low-density amorphous InGaZnO4 (5.24 g/cm³), In atom (bonded to 5 O at 2.08 to 2.19 Å), quenched structure 6, no defects by LAK on r2SCAN geometries (remark: such values missed their lab check, which had only other elements; a learned potential made the glass; the sign means little, as η is near 1) -> nuclear quadrupole interaction constant C_Q(¹¹⁵In) -228 MHz
amorphous In-Ga-Zn-O (In:Ga:Zn = 4:1:1), In atom (bonded to 5 O; to 6 O without the defect; 2.46 Å from the defect) at an O vacancy holding one H (charge -1; as H on metal; the missing O was bonded to 2 In, 1 Ga and 1 Zn; nearest metals Zn at 1.8 Å, In at 1.8 Å, Zn at 2.5 Å, In at 2.7 Å and In at 3.5 Å) by r²SCAN (remark: such values missed their lab check, which had only other elements; a learned potential made the glass; it may ionize in a larger cell; metals trap two of the electrons, and in HSE06 such forms are almost never as stable as charge +1) -> nuclear quadrupole interaction constant C_Q(¹¹⁵In) 308 MHz, electric field gradient asymmetry parameter 0.29
amorphous In-Ga-Zn oxide (In:Ga:Zn = 2:1:1), In atom (bonded to 5 O and 1 H; to 6 O without the defect; 2.25 Å from the defect) at an O vacancy holding two H (charge 0; as two H on metals; the missing O was bonded to 3 In and 1 Zn; nearest metals In at 2.0 Å, In at 2.2 Å, In at 2.3 Å, Zn at 3.1 Å and Ga at 3.6 Å) by LAK on r2SCAN geometries (remark: such values missed their lab check, which had only other elements; a learned potential made the glass) -> nuclear quadrupole interaction constant C_Q(¹¹⁵In) 139 MHz
amorphous In-Zn oxide (In:Zn = 1:2), In atom (bonded to 5 O; to 6 O without the defect; 2.33 Å from the defect) at an O vacancy (charge 0; the missing O was bonded to 3 In and 1 Zn; nearest metals In at 1.2 Å, Zn at 2.1 Å, In at 2.3 Å, In at 3.1 Å and In at 3.2 Å) by LAK on r2SCAN geometries (remark: such values missed their lab check, which had only other elements; a learned potential made the glass; the structure isn't a minimum in HSE06) -> nuclear quadrupole interaction constant C_Q(¹¹⁵In) -229 MHz
amorphous ternary oxide containing indium and gallium in a mole ratio of 3 to 1, In atom (with a share of the trapped electrons; neighbours O at 2.12, 2.12, 2.20 and 2.30 Å; nearest metal In at 2.84 Å; 4.92 Å from the defect) at interstitial H (charge -1; as a hydroxyl; nearest metals In at 2.6 Å, In at 2.7 Å, In at 2.8 Å, In at 2.9 Å and In at 3.1 Å) by HSE06 on r2SCAN geometries (remark: such values missed their lab check, which had only other elements; a learned potential made the glass; it may ionize in a larger cell; metals trap two of the electrons, and in HSE06 such forms are almost never as stable as charge +1) -> nuclear quadrupole interaction constant C_Q(¹¹⁵In) -210 MHz, electric field gradient asymmetry parameter 0.14
amorphous In-Ga-Zn oxide (In:Ga:Zn = 3:1:1), In atom (bonded to 5 O; 3.55 Å from the defect) at interstitial H (charge -1; as H on metal; nearest metals Ga at 1.6 Å, Ga at 2.1 Å, Ga at 3.1 Å, In at 3.2 Å and In at 3.2 Å) by LAK on r2SCAN geometries (remark: such values missed their lab check, which had only other elements; a learned potential made the glass; usually not the lowest form at this charge) -> nuclear quadrupole interaction constant C_Q(¹¹⁵In) -193 MHz
amorphous In-Ga-Zn oxide (In:Ga:Zn = 10:1:1), In atom (bonded to 5 O at 2.07 to 2.28 Å) (the higher in coupling of 2 such), defect-free, quenched sample 1 by HSE06 on r2SCAN geometries (remark: such values missed their lab check, which had only other elements; a learned potential made the glass) -> nuclear quadrupole interaction constant C_Q(¹¹⁵In) 240 MHz
a-In2O3, In atom (bonded to 6 O; 3.51 Å from the defect) at interstitial H (charge +1; as a hydroxyl; nearest metals In at 2.6 Å, In at 2.6 Å, In at 2.9 Å, In at 3.0 Å and In at 3.2 Å) by LAK on r2SCAN geometries (remark: such values missed their lab check, which had only other elements; a learned potential made the glass) -> nuclear quadrupole interaction constant C_Q(¹¹⁵In) -134 MHz
amorphous In-Ga-Zn-O (In:Ga:Zn = 3:2:1), In atom (bonded to 5 O; 3.72 Å from the defect) at an O vacancy holding two H (charge 0; as two H on metals; the missing O was bonded to 2 In, 1 Ga and 1 Zn; nearest metals Zn at 1.9 Å, Ga at 2.1 Å, In at 2.5 Å, In at 3.1 Å and In at 3.6 Å) by HSE06 on r2SCAN geometries (remark: such values missed their lab check, which had only other elements; a learned potential made the glass; the sign means little, as η is near 1) -> nuclear quadrupole interaction constant C_Q(¹¹⁵In) 259 MHz
amorphous In-Ga-Zn-O (In:Ga:Zn = 2:1:2), In atom (bonded to 5 O at 2.05 to 2.31 Å), quenched structure 1, no defects by LAK on r2SCAN geometries (remark: such values missed their lab check, which had only other elements; a learned potential made the glass) -> nuclear quadrupole interaction constant C_Q(¹¹⁵In) -118 MHz
amorphous ternary oxide containing indium and gallium in a mole ratio of 1 to 1, In atom (bonded to 6 O; 3.45 Å from the defect) at interstitial H (charge +1; as a hydroxyl; nearest metals In at 2.6 Å, Ga at 2.8 Å, In at 2.8 Å, Ga at 3.0 Å and Ga at 3.0 Å) by LAK on r2SCAN geometries (remark: such values missed their lab check, which had only other elements; a learned potential made the glass) -> nuclear quadrupole interaction constant C_Q(¹¹⁵In) -255 MHz
amorphous ternary oxide containing indium and zinc in a mole ratio of 1 to 3, In atom (bonded to 5 O; 3.75 Å from the defect) at an O vacancy (charge +2; the missing O was bonded to 1 In and 4 Zn; nearest metals Zn at 2.0 Å, Zn at 2.0 Å, In at 2.3 Å, Zn at 2.8 Å and Zn at 2.9 Å) by r²SCAN (remark: such values missed their lab check, which had only other elements; a learned potential made the glass) -> nuclear quadrupole interaction constant C_Q(¹¹⁵In) -175 MHz, electric field gradient asymmetry parameter 0.71
amorphous In-Ga-Zn-O (In:Ga:Zn = 5:1:3), In atom (bonded to 6 O at 2.05 to 2.46 Å), quenched structure 4, no defects by r²SCAN (remark: such values missed their lab check, which had only other elements; a learned potential made the glass) -> nuclear quadrupole interaction constant C_Q(¹¹⁵In) 164 MHz, electric field gradient asymmetry parameter 0.39
amorphous In-Ga-Zn-O (In:Ga:Zn = 4:2:3), In atom (bonded to 5 O and 1 H; to 5 O without the defect; 2.05 Å from the defect) at an O vacancy holding one H (charge -1; as H on metal; the missing O was bonded to 3 In and 1 Zn; nearest metals In at 1.9 Å, In at 2.2 Å, In at 2.2 Å, In at 2.4 Å and Zn at 2.9 Å) by HSE06 on r2SCAN geometries (remark: such values missed their lab check, which had only other elements; a learned potential made the glass; it may ionize in a larger cell; metals trap two of the electrons, and in HSE06 such forms are almost never as stable as charge +1) -> nuclear quadrupole interaction constant C_Q(¹¹⁵In) 281 MHz